Calculated properties

Crystal, Space group, System, Method, Result
tetragonal LaAuGa6, P4/mmm, +3% (001) biaxial strain, MS2, DOS near EF (about ±0.2 eV) 0.281 states/eV per atom
Zr3Ti2VPd2, C2, -, PBEsol, mean atomic volume 17.3 Å³/atom
orthorhombic Sn3SiC, Ima2, -, PET-OMAD-S (machine-learned potential), ΔEf 0.36 eV atom⁻¹
tetragonal CdNi2Al, P4/mmm, -, PBEsol, elastic modulus C13 131.2 GPa; elastic modulus C33 180.3 GPa; elastic modulus C44 93.72 GPa; isotropic Poisson ratio (VRH) 0.329; polycrystalline longitudinal sound velocity 5.258 km s⁻¹; polycrystalline transverse sound velocity 2.655 km s⁻¹